Task: estimate the PBEsol result for LaZrNO2 in I212121.
Answer: ΔH_f -2.9 eV per atom

Q: What does PBEsol give for PdCa4S6 in #167?
A: The ΔH_f is -1.6 eV per atom.

Task: estimate the PBEsol result for TaRb2Br6 in #225.
Answer: ΔH_f -1.4 eV per atom

Q: What does SCAN give for PdSiTe in #29 (remark: doubtful: it includes the strain energy of another functional's geometry)?
A: The ΔH_f is -0.3 eV per atom.

Q: What does BEEF-vdW give for Na3Ba3As2Bi in #189?
A: The ΔH_f is -0.8 eV per atom.

Q: What does PET-MAD-S 1.6 (machine-learned potential) give for ordered Hg0.25Cd0.75S0.75Te0.25 in #160?
A: The ΔH_f is -0.6 eV per atom.

Q: What does PBEsol give for Ba2NaO6At in #225?
A: The ΔH_f is -1.8 eV per atom.

Task: estimate the r²SCAN result for U2CoPtPb in Pmc21 (remark: doubtful: it includes the strain energy of another functional's geometry).
Answer: ΔH_f -0.3 eV per atom

Task: estimate the PET-MAD-S 1.6 (machine-learned potential) result for SnIn4Se8 in #160.
Answer: ΔH_f -0.6 eV per atom

Q: What does PBEsol give for Co8Ir in #139?
A: The ΔH_f is 0.0 eV per atom.

Task: estimate the MS-B86bl result for Pt2MoCrTi4 in #123 (remark: doubtful: the cells may be in different spin or electronic states, so their differences needn't come from the stated change).
Answer: ΔH_f -0.6 eV per atom

Task: estimate the PET-OMat-S (machine-learned potential) result for Ni4CoHf in #216.
Answer: ΔH_f -0.3 eV per atom